Formula  Symmetry  Theory  Computed band gap [eV]
orthorhombic Mg2NiRuGe2  No. 72  r2SCAN meta-GGA  0.00